DFT results

orthorhombic titanium disilicide (TiSi2) [No. 63], free-standing 4.28 nm thick (010) film, 31-atomic-layer slab, both surfaces Si-terminated, unrelaxed spacing of 1.99 Å to the subsurface Ti layer, T = 300 K, transport along [100] | PBEsol on rescaled r²SCAN geometries (remark: not checked against measurements) | ballistic conductance per unit width at E − E_F = -0.2 eV 23.7 G₀/nm | ballistic conductance per unit width at E − E_F = -0.1 eV 22.6 G₀/nm | ballistic conductance per unit width at E − E_F = +0.1 eV 19.2 G₀/nm | ballistic conductance per unit width at E − E_F = +0.2 eV 19.3 G₀/nm